ordered Sc0.5Al0.5N [P4/mmm], (110) plane strained biaxially by +1.6%, remaining dimensions unchanged
functional: PBEsol
mean distance to the closest neighbouring atom: 2.147 angstrom
shortest Sc–X distance (X in the first shell): 2.147 angstrom
distance from Sc to its farthest first-shell neighbor: 2.192 angstrom

CoNiBr4, freestanding sheet, biaxial strain ε∥ = +0.75%
functional: PBE
mean distance to the closest neighbouring atom: 2.571 angstrom
geometric thickness (center to center of the outermost atoms): 2.816 angstrom
shortest Co–X distance (X in the first shell): 2.593 angstrom
distance from Co to its farthest first-shell neighbor: 2.601 angstrom